[r2SCAN+rVV10] monolayer WSSe stacked on monolayer ZrSe2: interlayer adhesion energy = 15.9 meV Å⁻², van der Waals gap = 3.47 Å, interlayer dipole step = -0.115 eV